Simulation summary

Within r²SCAN+rVV10 with HSE06 band edges, I4/mmm TaNi2(001) on P42/mnm GeO2(100) (remark: this method failed a lab check: a barrier's change between two metals on one substrate) is found to have a ΦBn of 0.25 eV and a ΦBp of 3.50 eV. Within r²SCAN+rVV10 with HSE06 band edges, Sn(100) on an YScO3(001) substrate (remark: this method failed a lab check: a barrier's change between two metals on one substrate) is found to have a ΦBn of 2.93 eV and a ΦBp of 3.37 eV. Within r²SCAN+rVV10 with HSE06 band edges, the Ag(001)–Sr-terminated SrZrO3(010) (orthorhombic perovskite type) interface is found to have a ΦBn of 2.45 eV. ZrSiSe(001) on an YN(100) substrate was studied in r²SCAN+rVV10 with HSE06 band edges (remark: this method failed a lab check: a barrier's change between two metals on one substrate), where its ΦBn equals 0.72 eV and its ΦBp equals 0.34 eV.